Simulation summary

formula  symmetry  system  method  remark  result
AlGa3BAs5  Imm2  -  OFR2  doubtful: it includes the strain energy of another functional's geometry  enthalpy of formation -0.3 eV/atom
InAuZr(10-10)  P-62m  t_film = 12.4 Å  HSE  -  calculated band gap Eg 0.0 eV
MgAg2SiTe4  I-42m  -  GGA-PBEsol  -  elastic stiffness c13 40.28 GPa; elastic stiffness c33 56.03 GPa; elastic stiffness c44 19.61 GPa; ν_VRH 0.363; polycrystalline P-wave velocity 3.506 km/s; polycrystalline shear wave velocity 1.626 km/s
Nb2Ta5C7  R-3m  -  DFT-LDA  -  density of states N(E) averaged over approximately EF ± 0.4 eV 0.328 states/eV per atom